Calculations on a B_In center in cubic InP (space group F-43m, no. 216) (neutral charge state) with HSE06 (partly with r2SCAN force constants) + T-matrix and Boltzmann transport (remark: the same calculation in r2SCAN missed its lab check) yield a defect concentration for a 10% reduction in lattice thermal conductivity at 300 K of 4.3e+18 cm⁻³ and a defect concentration for a 50% reduction in lattice thermal conductivity at 300 K of 5.8e+19 cm⁻³.
Calculations on scission of surface-bound CNH2 into surface-bound NH2 and a carbon adatom on the Si termination of CoSi2(111) with RPBE//rev-vdW-DF2 (remark: not checked against measurements; the surface itself rearranges) yield a surface reaction energy ΔE, each adsorbate in its own cell of 0.59 eV.
With HSE06 on r2SCAN geometries, we obtain for an In atom (bonded to 6 O at 2.14 to 2.33 Å) in amorphous InGaZnO4 of low density (5.53 g/cm³) (defect-free, quenched sample 8) (remark: such values missed their lab check, which had only other elements; a learned potential made the glass) a QCC C_Q for In-115 of 124 MHz.
Calculations on a (001)-oriented LaNiO3/P4mm-KNbO3/LaNiO3 heterostructure with NiO2-terminated electrodes under short-circuit boundary conditions (17 cation planes thick, ending in KO, cubic perovskite LaNiO3 strained to fit the film, abrupt single-domain model, planes counted from the interface that the polarization points away from) with r2SCAN+rVV10 (remark: not checked against measurements) yield an average cation Bader charge in cation layer 1 of 0.84 e, an average cation Bader charge in cation layer 2 of 2.86 e, an average cation Bader charge in cation layer 3 of 0.83 e, an average cation Bader charge in cation layer 4 of 2.87 e, an average cation Bader charge in cation layer 5 of 0.83 e and an average cation Bader charge in cation layer 6 of 2.86 e.
With HSE06 on r2SCAN+rVV10 geometries, we obtain for yttrium-doped Al0.75Sc0.25N, hexagonal BN-like polymorph with planarity enforced, 16.7% cation-site doping (film constrained in plane to the (0001) net of the wurtzite phase, equibiaxial strain -1%, alloy modeled by one Al28Sc12Y8N48 SQS) (remark: this method missed its lab check) a calculated band gap (counting any defect levels) of 2.36 eV.
With r2SCAN-D4//PBE0-D3(BJ), we obtain for the gas-phase reaction V(OMe)4 + H2O → V(OH)(OMe)3 + MeOH (remark: not checked against measurements; the saddle lies below the separated products; the barrier from the reactants' complex may be much higher) an enthalpy of activation at 298 K (one step, relative to separated reactants) of 7.1 kJ/mol.
Calculations on gaseous MoO2Cl(NHMe2) (name: chloro(dimethylamine)dioxomolybdenum) with ωB97M-V//ωB97X-D3(BJ) (remark: not checked against measurements) yield an adiabatic electron affinity of 1.34 eV.
With rev-vdW-DF2, we obtain for the reaction MoO2I2(g) + 3/2 Si2H6(g) → Mo(s) + SiI2(g) + 2 SiO(g) + 9/2 H2(g) (remark: this method missed its lab check, putting depositions too far uphill) a ΔE_rxn (electronic) of 2.94 eV, a Gibbs free energy change at 200 °C for gaseous reactants and products each at 1 bar of -0.26 eV, a Gibbs free energy change at 300 °C for gaseous reactants and products each at 1 bar of -0.87 eV and a Gibbs free energy change at 400 °C for gaseous reactants and products each at 1 bar of -1.48 eV.
Calculations on gaseous PO(OMe)2 (name: dimethoxooxophosphorus) with ωB97M-V//ωB97X-D3(BJ) yield a proportion of O 2p character in the vertically ionised molecular orbital of 44 %, a proportion of P 3p character in the vertically ionised molecular orbital of 24 %, a proportion of P 3s character in the vertically ionised molecular orbital of 20 %, a vacated-MO fraction outside the free atoms' occupied AO shells (vertical ionization) of 6 % and a root-mean-square orbital radius r_rms of the electron removed by vertical ionization of 1.6 Å.
With transition-state theory on HSE06-D3(BJ)//r2SCAN+rVV10, we obtain for the reaction N-H* + SiMe2(NMe2)2 → N-SiMe(NMe2)2* + CH4 (first ligand exchange) on β-Si3N4(0001) with 6.0 NH2 and 6.0 NH per nm² (1.50 nm² cell) (remark: r2SCAN+rVV10 missed its lab check on barriers) a log10(k/s⁻¹) from the adsorbed state at 100 °C of -22.7, a log10(k/s⁻¹) from the adsorbed state at 200 °C of -15.4, a log10(k/s⁻¹) from the adsorbed state at 300 °C of -10.7 and a log10(k/s⁻¹) from the adsorbed state at 400 °C of -7.3.
With HSE06 on r2SCAN geometries, we obtain for Si3Ge (space group P-4m2) with 12.5% of the Ge atoms replaced by B (1.5×10²¹ cm⁻³) (ordered alloy supercell, periodic charge-neutral doping, pristine r2SCAN lattice constants, SOC not included) (remark: not checked against measurements) a VBM position above EF of 0.414 eV and a height of the conduction-band minimum (CBM) above the Fermi energy of 1.292 eV.
Calculations on the gas-phase dissociation SiMe(OSiH3)⁺ → Si(OSiH3) + CH3⁺ with ωB97M-V//ωB97X-D3(BJ) (remark: not checked against measurements) yield a dissociation energy D_0 of 5.05 eV.
With r2SCAN ΔSCF on HSE06 geometries, we obtain for an O atom (bonded to 4 Zn at 1.91 to 2.10 Å; 6.5 Å into the amorphous InGaZn4O7 from the interface) in a stack of amorphous Al2O3 on amorphous InGaZn4O7 (remark: atoms' shifts narrowly missed their lab check; one small model of the interface) an O 1s binding energy shift relative to the average inside the amorphous InGaZn4O7 of 0.15 eV.
Calculations on detachment of the CCHCHCHCH ring from Ir(cyclo[CCHCHCHCH])(CH2CHCHCH2)* on Ir(111), with the ring and Ir(CH2CHCHCH2) both remaining adsorbed with optB88-vdW//rev-vdW-DF2 (remark: this method puts whole depositions too far uphill) yield a surface reaction energy ΔE, each adsorbate in its own cell of 0.70 eV.
Calculations on an additional H atom in a-TiSi (before zero-point correction, for one supercell, atom in its lowest-energy position 1.86 Å, 1.89 Å, 1.92 Å and 1.93 Å from four nearby Ti atoms) with DFT (r2SCAN) (remark: not checked against measurements; a learned potential made the glass) yield a solution energy per atom at the energetically most favourable site, relative to H2(g) of -0.51 eV.
Calculations on a free-standing [010] nanowire (d = 0.47 nm) of Ni2Si (space group Pnma, no. 62) (6 atoms/cell, cell formula Ni4Si2) with PBEsol on rescaled r2SCAN geometries yield a g(EF), electronic density of states per atom at the Fermi level of 0.526 states/(eV atom).
With RPBE//rev-vdW-DF2, we obtain for adsorbed HCOO on Rh(211) (remark: the same calculation in rev-vdW-DF2 missed its lab check) a ΔEf (vs. H2O(g), CH4(g), H2(g)) of 1.43 eV.
Calculations on gaseous SnOF⁻ (anion of: fluorooxotin) with ωB97M-V//ωB97X-D3(BJ) yield a ground-state spin multiplicity (2S + 1) of 1.
With HSE06 on r2SCAN+rVV10 geometries, we obtain for gadolinium-doped Al0.83Sc0.17N, hexagonal BN-like polymorph with planarity enforced, 4.17% cation-site doping (fully relaxed Al38Sc8Gd2N48 supercell, one special quasi-random structure) (remark: not checked against measurements) an E − Ewz of 168.9 meV per formula unit.
Calculations on CoCp(CO)2 adsorbed on bare Ge(100), with buckled dimers (p(2×2)) (undissociated, 0.78 molecules/nm²) with RPBE-D3//r2SCAN+rVV10 (remark: the same calculation in r2SCAN+rVV10 missed its lab check) yield an adsorption energy (negative if bound) of -0.94 eV.
With scalar-relativistic r2SCAN, we obtain for a neutral Fe atom interacting with a neutral Kr atom in vacuum (best candidate found for the electronic ground state) a HOMO eigenvalue at an interatomic distance of 0.6 Å of -5.91 eV, a HOMO eigenvalue at an interatomic distance of 0.7 Å of -5.19 eV, a HOMO eigenvalue at an interatomic distance of 0.8 Å of -5.68 eV, a HOMO eigenvalue at an interatomic distance of 0.9 Å of -5.72 eV, a HOMO eigenvalue at an interatomic distance of 1 Å of -4.85 eV and a HOMO eigenvalue at an interatomic distance of 1.1 Å of -4.98 eV.
With r2SCAN-D4//PBE0-D3(BJ), we obtain for the gas-phase reaction Zn(hfac)2 → Zn(hfac) + hfac (hfac: hexafluoroacetylacetonato) (remark: not checked against measurements) a bond-breaking enthalpy at 298 K of 429.7 kJ/mol.
Calculations on an O atom (bonded to 1 Ga and 3 Zn; 2.98 Å from the defect) at interstitial H (charge -1; as H on metal; nearest metals Zn at 1.6 Å, Ga at 2.6 Å, Zn at 2.6 Å, Zn at 3.0 Å and Ga at 3.1 Å) in a-Ga-Zn-O (cation ratio Ga:Zn = 1:1) with DFT (r2SCAN) (remark: such values missed their lab check; a learned potential made the glass; usually not the lowest form at this charge) yield an oxygen-17 quadrupolar coupling C_Q of -2.11 MHz and a quadrupolar asymmetry parameter ηQ of 0.73.
With LAK on r2SCAN geometries, we obtain for an O atom (bonded to 2 In and 2 Ga; 3.76 Å from the defect) at an O vacancy holding one H (charge -1; as H on metal; the missing O was bonded to 1 In and 2 Ga; nearest metals Ga at 1.6 Å, Ga at 2.2 Å, In at 2.5 Å, Ga at 2.7 Å and Ga at 3.5 Å) in amorphous In-Ga-Zn oxide (In:Ga:Zn = 2:3:1) (remark: such values missed their lab check; a learned potential made the glass; it may ionize in a larger cell; metals trap two of the electrons, and in HSE06 such forms are almost never as stable as charge +1) an oxygen-17 quadrupolar coupling C_Q of 2.58 MHz.
With rev-vdW-DF2//r2SCAN+rVV10, we obtain for an inhibitor layer of butanoic acid (bound by nPrCOOH → C4H7O2* + ½ H2) on bare TiN(100) (1.78 nm² cell) (remark: r2SCAN+rVV10 missed its lab check on layers' densities and losses; its electronic state is in doubt) a coverage-dependent reaction energy per added molecule (3.9 to 4.5 molecules per nm²) of -2.27 eV, a coverage-dependent reaction energy per added molecule (4.5 to 5 molecules per nm²) of -2.31 eV, a coverage-dependent reaction energy per added molecule (5 to 5.6 molecules per nm²) of -1.82 eV and a coverage-dependent reaction energy per added molecule (5.6 to 6.2 molecules per nm²) of 0.92 eV.
With r2SCAN+rVV10, we obtain for wurtzite Al0.75Sc0.25N doped with Zn on 12.5% of cation sites and charge-compensated by vacancies on 4.17% of the N sites (no applied stress, one quasirandom Al30Sc12Zn6N46 supercell, lowest-energy route found for polarity inversion of 48 f.u., path unconstrained) a V/N_cation at the transition state of 23.14 Å³, a c/a ratio in the transition-state geometry of 1.517 and a calculated band gap (at the transition state) of 1.47 eV.
Calculations on the gas-phase dissociation SiF3(OSiMe3)⁺ → SiF2(OSiMe3) + F⁺ with ωB97M-V//ωB97X-D3(BJ) (remark: not checked against measurements) yield a dissociation energy D_0 of 14.75 eV.
With r2SCAN+rVV10, we obtain for one Zn atom on free-standing pristine monolayer GaS (remark: not checked against measurements) a barrier to cross the sheet from its landing position of 1.80 eV.
With HSE06 on r2SCAN+rVV10 geometries, we obtain for Hf0.5Zr0.5O2 in the polar orthorhombic Pca2_1 structure with La replacing 6.25% and Ti replacing 3.12% of the cations, charge-balanced by vacancies on 1.56% of the O sites (unstressed, a single quasi-random Zr15Hf14La2TiO63 supercell, uniform P reversal in which polar and spacer layers trade places) (remark: not checked against measurements) a ferroelectric switching barrier of 33.4 meV per formula unit.
Calculations on the gas-phase reaction Ru(C2H5)Cp(CO)2 + Si(OH)(NH2)3 → Ru(OSi(NH2)3)(C2H5)(CO)2 + CpH (second reactant: a molecular model of a silanol on nitride; surface modeled: silicon nitride) with ωB97X-D3(BJ) (remark: the new group bends back onto the metal, which a surface may not allow) yield a 298 K reaction entropy at 1 bar of -16.6 J/(mol K) and a ΔZPVE from reactants to products of 0.7 kJ/mol.
Calculations on FeI(CO)4⁺ formation from gas-phase FeI2(CO)4 (e⁻ + FeI2(CO)4 → FeI(CO)4⁺ + I + 2e⁻) with r2SCAN-D4//ωB97X-D3(BJ) (remark: not checked against measurements; includes a large, rough spin-orbit shift) yield a thermodynamic threshold energy at 0 K of 9.68 eV.
Calculations on the gas-phase reaction GeCl3(StBu) → GeCl3(SH) + Me2C=CH2 with transition-state theory on ωB97M(2)//PBE0-D3(BJ) (remark: not checked against measurements) yield a log10 of the high-pressure-limit rate constant in s⁻¹ at 200 °C of -6.6, a log10 of the high-pressure-limit rate constant in s⁻¹ at 300 °C of -3.0 and a log10 of the high-pressure-limit rate constant in s⁻¹ at 400 °C of -0.5.